Within HSE06 hybrid DFT, interstitial H near the a-Al2O3/a-InGaZn4O7 interface (site in a-InGaZn4O7 at 3.9 Å from interface no. 2, bound to 1 O in the +1 state and to 1 In plus 1 Zn in the -1 state) (remark: one site in one model; shallow levels aren't counted; includes a wider rearrangement of the stack; its depth differs with its charge) is found to have a stable defect charge from VBM to CBM of amorphous InGaZn4O7 of 1 e.

O vacancy with added H near the amorphous HfO2/amorphous InGaZn4O7 interface (in the amorphous InGaZn4O7, 0.9 Å away from interface 2) was studied in r2SCAN meta-GGA (remark: one site in one model; shallow levels aren't counted; the passivant doesn't stay bonded at the defect; a nearby site is lower; a lower state of another sort isn't counted; includes a wider rearrangement of the stack), where its stable defect charge from VBM to CBM of amorphous InGaZn4O7 equals 2 e.